DFT results

formula & symmetry & system & method & remark & surface energy σ [J/m^2] \\
\hline
Ba16W7ReO39N & Cm & (001) surface & DFT (r2SCAN) & may be polar & 0.5 \\
CuInTeS & Cc & (010) surface & r²SCAN+rVV10 & - & 0.5 \\
In1 Sb1 Te2 Zn2 & #44 & (132) slab & r²SCAN+rVV10 & - & 0.5 \\
Ag1 As1 Li2 S4 & #82 & (211) slab & r²SCAN+rVV10 & may be polar & 0.6 \\
Ta3In2C2 & P63/mmc & (0001) surface & DFT (r2SCAN) & - & 1.0 \\
Ge1 Mn1 Sb2 & #122 & (101) slab & r²SCAN+rVV10 & perhaps lowered by a distortion & 0.7 \\
O12 Sb5 Y3 & #217 & (111) slab, another cut of the same face & DFT (r2SCAN) & - & 0.9 \\
rhombohedral germanium monoselenide & - & (11-20) slab & r²SCAN+rVV10 & - & 0.5 \\
Au1 Cu1 Sc2 & #225 & (331) slab & DFT (r2SCAN) & - & 1.4 \\
Zn2Be8Se7S3 & P1 & (20-1) surface & r²SCAN+rVV10 & - & 0.7 \\
Ca7Mn8Si17O48 & P1 & (010) surface & r²SCAN+U & may be polar & 1.0 \\
Ni4 O8 Sr1 & #166 & (01-18) slab & r²SCAN+U+rVV10 & - & 1.0 \\
Ca4 Sb2 Te1 & #122 & (100) slab & r²SCAN+rVV10 & - & 0.7 \\
Al1 B2 Mo2 & #127 & (301) slab & DFT (r2SCAN) & - & 3.0 \\
CaAl3 & Pm-3m & (211) surface & DFT (r2SCAN) & - & 0.7 \\
Au2 Ba1 Sn1 & #194 & (0001) slab & DFT (r2SCAN) & perhaps lowered by a distortion & 0.7 \\
S8 Zr21 & #87 & (001) slab & DFT (r2SCAN) & - & 1.7 \\
Fe2 Rh3 Zn1 & #164 & (10-10) slab & DFT (r2SCAN) & - & 2.4 \\
Al2 Li1 N4 V1 & #121 & (101) slab & DFT (r2SCAN) & - & 1.9 \\
P3 Ti2 & #194 & (0001) slab & DFT (r2SCAN) & - & 1.0 \\
Sc7O6N2 & Cmcm & (012) surface & DFT (r2SCAN) & - & 1.6 \\
Ga1 Mg2 Pt1 & #225 & (210) slab & DFT (r2SCAN) & - & 0.8 \\
famatinite Cu3SbS4 & I-42m & (110) surface & r²SCAN+rVV10 & - & 0.5 \\
Ruddlesden-Popper Ca3Ti2O7 & - & (010) slab & DFT (r2SCAN) & perhaps lowered by a distortion & 1.0 \\
Cu1 Ga2 O6 P1 & #5 & (201) slab & DFT (r2SCAN) & - & 0.7 \\
Zr3N4 & Pnma & (302) surface & DFT (r2SCAN) & may be polar & 1.9 \\
Cu2 Mg1 Zr2 & #127 & (221) slab & DFT (r2SCAN) & - & 1.8 \\
Ca3 Cd1 Se4 & #139 & (001) slab & r²SCAN+rVV10 & - & 0.5 \\
Ca1 Ce1 Hf1 N5 P1 & #69 & (102) slab & DFT (r2SCAN) & - & 1.5 \\
C49-titanium disilicide & - & (130) slab & DFT (PBEsol) & - & 1.9 \\
Co1 Ga6 Na1 & #123 & (101) slab, spin-restricted & DFT (r2SCAN) & - & 0.8 \\
Os1 Sc2 & #140 & (312) slab & DFT (r2SCAN) & - & 1.6 \\